Computed values

Q: What does r²SCAN+rVV10 give for CO adsorption complex on hydroxylated rutile SnO2(110) (4.7 terminal OH/nm², 4.7 bridging OH/nm²) (molecular adsorption, coverage 0.78 nm⁻²)?
A: The sum of the net atomic Bader charges over the adsorbate is 0.01 e and the ΔE_vac on adsorption is -0.05 eV.

Q: What does rev-vdW-DF2 give for Rh(CH3C(O)CHC(CH2)O)(acac)2 adsorbed on Rh(211) (acac: acetylacetonate)?
A: The Bader net charge Q_ads is -0.97 e, the adsorbate-induced work function change, one adsorbate per 1.78 nm² is -0.82 eV and the highest harmonic wavenumber of the adsorbate is 3091 cm^-1.

Q: What does rev-vdW-DF2 give for Co(PF3)3 adsorbate on CoSi2(111), Si-terminated?
A: The Bader net charge Q_ads is -0.27 e, the adsorbate-induced work function change, one adsorbate per 1.49 nm² is 0.25 eV and the highest harmonic wavenumber of the adsorbate is 856 cm^-1.

Task: estimate the r²SCAN+rVV10 result for HCl adsorbed on Si(100)-(2×1), with one NH2 and one H on each dimer, and every NH2 on the same side of the row (coverage 0.85 per nm², intact) (remark: at best metastable, as a reacted form is lower in r2SCAN+rVV10).
Answer: sum of the net atomic Bader charges over the adsorbate -0.03 e and ΔE_vac on adsorption 0.22 eV

Q: What does r²SCAN+rVV10 give for Hf(NMe2)4 adsorbed on amorphous Si2N2O with 1.7 NH2, 3.4 OH and 3.4 NH per nm² (molecular adsorption, coverage 0.85 nm⁻²) (remark: one small patch, and a learned potential made the glass; the surface is metastable, as it has a lower form)?
A: The sum of the net atomic Bader charges over the adsorbate is 0.14 e and the ΔE_vac on adsorption is -0.36 eV.

Task: estimate the rev-vdW-DF2 result for cyclo[CH(Si)CHCHCHCH]* on Si-terminated PtSi(011) (lattice axes b < a < c).
Answer: Bader net charge Q_ads -0.57 e, adsorbate-induced work function change, one adsorbate per 1.58 nm² -0.52 eV and highest harmonic wavenumber of the adsorbate 3108 cm^-1

Task: estimate the r²SCAN+rVV10 result for Cr(CO)6 adsorbate on the clean (0001) surface of ruthenium (molecular adsorption, coverage 0.99 nm⁻²) (remark: at best metastable, as a reacted form is lower in r2SCAN+rVV10).
Answer: sum of the net atomic Bader charges over the adsorbate -1.62 e and work function shift upon adsorption 0.06 eV

Q: What does r²SCAN+rVV10 give for ZrBr4 adsorbed on hydroxylated α-Al2O3(0001), with 15.3 bridging OH per nm² (coverage 0.73 per nm², intact)?
A: The sum of the net atomic Bader charges over the adsorbate is -0.10 e and the ΔE_vac on adsorption is 2.05 eV.

Task: estimate the r²SCAN+rVV10 result for MeOH adsorbed on amorphous SiO2 with 4.1 Si-CH3 per nm² (molecular adsorption, coverage 0.69 nm⁻²) (remark: one small patch, and a learned potential made the glass).
Answer: sum of the net atomic Bader charges over the adsorbate -0.01 e and ΔE_vac on adsorption 0.21 eV

Q: What does rev-vdW-DF2 give for CHCCHC on Ir(111)?
A: The Bader net charge Q_ads is -0.59 e, the adsorbate-induced work function change, one adsorbate per 1.03 nm² is -0.73 eV and the highest harmonic wavenumber of the adsorbate is 3063 cm^-1.

Q: What does r²SCAN+rVV10 give for Ni(acac)2 adsorbate on a clean Cu(111) slab (molecular adsorption, coverage 0.67 nm⁻²)?
A: The sum of the net atomic Bader charges over the adsorbate is -0.02 e and the work function shift upon adsorption is -1.17 eV.

Task: estimate the r²SCAN+rVV10 result for AlMe2Cl on the clean (0001) surface of rhenium (molecular adsorption, coverage 0.95 nm⁻²) (remark: at best metastable, as a reacted form is lower in r2SCAN+rVV10).
Answer: sum of the net atomic Bader charges over the adsorbate 0.21 e and work function shift upon adsorption -0.42 eV

Q: What does rev-vdW-DF2 give for MoO2 on Si-terminated tetragonal MoSi2(112) with 12.1 preadsorbed O atoms per nm² (slab area 1.24 × 10⁻¹⁴ cm² per cell) (remark: the surface itself rearranges; the layer rearranges into a higher form than its reference, and a lower one may exist; the layer has a lower arrangement that the search missed; may include a further rebuilding of the surface)?
A: The Bader net charge Q_ads is -1.44 e, the adsorbate-induced work function change is 0.05 eV and the highest harmonic wavenumber of the adsorbate is 698 cm^-1.

Task: estimate the rev-vdW-DF2 result for NH3 adsorbed on Mo(110) precovered with 1.8 CH2CHCH2 per nm² (1.12 nm² cell).
Answer: Bader net charge Q_ads 0.04 e, adsorbate-induced work function change -0.52 eV and highest harmonic wavenumber of the adsorbate 3422 cm^-1

Task: estimate the r²SCAN+rVV10 result for RuCp2 adsorbed on bare In0.5Ga0.5As(110) (molecular adsorption, coverage 0.69 nm⁻²) (remark: the alloy is an ordered stand-in).
Answer: sum of the net atomic Bader charges over the adsorbate 0.01 e and ΔE_vac on adsorption -0.59 eV

Task: estimate the rev-vdW-DF2 result for SiH3SiH2SiH2* on ScSi(010) (Sc/Si termination, cell with c < a < b) (remark: the program warned about an electronic state).
Answer: Bader net charge Q_ads -1.48 e, adsorbate-induced work function change, one adsorbate per 1.16 nm² 1.36 eV and highest harmonic wavenumber of the adsorbate 2111 cm^-1

Task: estimate the rev-vdW-DF2 result for Al(N(CH3)2)3I adsorbed on Al-terminated γ-TiAl(110).
Answer: Bader net charge Q_ads -1.15 e, adsorbate-induced work function change, one adsorbate per 1.83 nm² -0.18 eV and highest harmonic wavenumber of the adsorbate 3071 cm^-1

Task: estimate the r²SCAN+rVV10 result for OH adsorbed on bare Co(0001) (coverage 1.19 per nm², intact).
Answer: sum of the net atomic Bader charges over the adsorbate -0.62 e, work function shift upon adsorption -0.55 eV and size of the Hirshfeld-partitioned spin moment on the adsorbed species 0.11 μB

Task: estimate the rev-vdW-DF2 result for C* on Si-terminated IrSi(011) (lattice axes b < a < c).
Answer: Bader net charge Q_ads -1.60 e, adsorbate-induced work function change, one adsorbate per 1.57 nm² 0.06 eV and highest harmonic wavenumber of the adsorbate 751 cm^-1

Task: estimate the rev-vdW-DF2 result for PH2 on Pt(111).
Answer: Bader net charge Q_ads 0.44 e, adsorbate-induced work function change, one adsorbate per 1.29 nm² -0.49 eV and highest harmonic wavenumber of the adsorbate 2334 cm^-1

Q: What does r²SCAN+rVV10 give for DMAC on Cl-capped Ge(111) (one Cl per top Ge) (molecular adsorption, coverage 0.80 nm⁻²)?
A: The sum of the net atomic Bader charges over the adsorbate is 0.02 e and the ΔE_vac on adsorption is 0.09 eV.

Q: What does r²SCAN+rVV10 give for SiH2(NEt2)2 adsorbed on fluorinated wurtzite ZnO(10-10), with 11.9 F per nm² (molecular adsorption, coverage 0.50 nm⁻²) (remark: the surface is metastable, as it has a lower form; a bond of the surface opens)?
A: The sum of the net atomic Bader charges over the adsorbate is 0.24 e and the ΔE_vac on adsorption is -1.26 eV.

Q: What does rev-vdW-DF2 give for CH3CH2C on Si-terminated C54-TiSi2(111)?
A: The Bader net charge Q_ads is -1.72 e, the adsorbate-induced work function change, one adsorbate per 1.36 nm² is -0.20 eV and the highest harmonic wavenumber of the adsorbate is 3006 cm^-1.

Q: What does rev-vdW-DF2 give for Ni(cyclo[C(CHCH3)CHCHCHCH])(EtCp) adsorbed on Al/Ni-terminated NiAl(110)?
A: The Bader net charge Q_ads is -1.45 e, the adsorbate-induced work function change, one adsorbate per 1.64 nm² is -0.88 eV and the highest harmonic wavenumber of the adsorbate is 3143 cm^-1.